black dioptase (CuSiO3) (R-3) by r²SCAN+U+rVV10 → net magnetic moment 0.00 μB/atom
cubic Ce3HfO8 (Pm-3m) by r²SCAN → net magnetic moment 0.00 μB/atom